Simulation summary

Compound & Space group & System & Functional & Remark & Surface energy [J/m2] \\
\hline
YCuAs2 & I4/mmm & (100) surface, t_film = 7.7 Å & DFT-r2SCAN & - & 1.14 \\
MnCuGa & P-62m & (10-10) surface, t_film = 8.1 Å & vdW-DF-cx & doubtful: it includes the strain energy of another functional's geometry & 1.95 \\
Cs2RbGaF6 & Fm-3m & (110) surface, t_film = 12.9 Å & DFT-r2SCAN & - & 0.35 \\
Ti2Ni3Cu3 & R32 & (10-10) surface, t_film = 9.8 Å & DFT-PBEsol & - & 2.32 \\
KYO2 & P63/mmc & (11-20) surface, 5.1 Å film & TM & doubtful: it includes the strain energy of another functional's geometry & 1.35 \\
Al2GeSe & I-42d & (110) surface, t_film = 6.1 Å & SOGGA & doubtful: it includes the strain energy of another functional's geometry & 0.73 \\
Ag8In3 & C2/m & (110) surface, t_film = 3.7 Å & DFT (LDA) & doubtful: it includes the strain energy of another functional's geometry & 1.10 \\
HfTi3P2 & I4mm & (100) surface, t_film = 7.2 Å & SCAN+rVV10 & doubtful: it includes the strain energy of another functional's geometry & 2.28 \\
V2MoRu3 & P4/mmm & (110) surface, t_film = 8.2 Å & DFT-HSE06 & doubtful: it includes the strain energy of another functional's geometry & 2.72 \\
Mg2Y3Ag & P4/mmm & (110) surface, t_film = 5.2 Å & PET-MAD-S 1.6 (machine-learned potential) & - & 0.99 \\
ZrCuGa & F-43m & (110) surface, t_film = 12.5 Å & DFT-PBEsol & - & 2.12 \\
YScAgCu & P4mm & (110) surface, t_film = 4.8 Å & HSEsol & doubtful: it includes the strain energy of another functional's geometry & 1.22 \\
SrY3In2 & Pmc21 & (110) surface, t_film = 4.7 Å & DFT-PBEsol & - & 1.12 \\
In2PAs & Pmn21 & (100) surface, 8.5 Å film & DFT-r2SCAN & - & 0.65 \\
Ta2PtPd4 & C2/m & (001) surface, t_film = 12.6 Å & DFT-PBEsol & - & 2.66 \\
InMnF3 & Ama2 & (100) surface, t_film = 4.1 Å & BEEF-vdW & not the ground state; doubtful: it includes the strain energy of another functional's geometry & 0.19 \\
LiScIrSb & F-43m & (110) surface, 6.8 Å film & DFT-HSE06 & doubtful: it includes the strain energy of another functional's geometry & 1.20 \\
Co3Al4 & R3m & (11-20) surface, 5.4 Å film & HISS & doubtful: it includes the strain energy of another functional's geometry & 1.46 \\
Pb3SeTe2 & Pmmn & (100) surface, 6.7 Å film & DFT-r2SCAN & - & 0.52 \\
CaGe3 & I4/mmm & (101) surface, t_film = 12.6 Å & r2SCAN+rVV10 & - & 0.79 \\
α-OsP4 & P21/c & (010) surface, t_film = 18.7 Å & DFT-HSE06 & - & 1.72 \\
SrIn5 & P6/mmm & (10-10) surface, t_film = 9.0 Å & DFT-r2SCAN & - & 0.57 \\
Cs2AuMnBr6 & I4/mmm & (100) surface, 11.6 Å film & DFT-r2SCAN & - & 0.13 \\
LaSeO3F & P-1 & (010) surface, 13.4 Å film & HSEsol & doubtful: it includes the strain energy of another functional's geometry & 0.58 \\
IrPt & I41/amd & (001) surface, t_film = 3.9 Å & r2SCAN+SOC & doubtful: it includes the strain energy of another functional's geometry & 2.48 \\
Pd2Ag7 & P-31m & (10-10) surface, t_film = 4.3 Å & DFT-PBEsol & - & 1.40 \\
Nb3Se4 & P63/m & (0001) surface, t_film = 8.6 Å & MS0 & doubtful: it includes the strain energy of another functional's geometry & 1.05 \\
MoCoGe4 & Pmc21 & (010) surface, t_film = 16.1 Å & DFT-PBEsol & doubtful: the cells may differ in a second way, such as a distortion that only some of them made, so their differences needn't come from the stated change & 2.05 \\
NaO3Cl & P213 & (110) surface, t_film = 9.3 Å & MACE-MPA-0 (machine-learned potential) & - & 0.32 \\
Ta8Pt & I4/mmm & (100) surface, t_film = 19.2 Å & PET-OMat-S (machine-learned potential) & - & 2.99 \\
Mg3Rh2Zn4 & C2/m & (100) surface, 12.5 Å film & r2SCAN+SOC & doubtful: it includes the strain energy of another functional's geometry & 1.49 \\
VMoRu & P4/nmm & (100) surface, 4.5 Å film & DFT-PBEsol & - & 3.38 \\